Simulation summary

crystal; space group; system; functional; γ_surf [J m-2]
SrPO3F; P21/c; (001) surface, 3.4 Å film; PBEsol; 0.30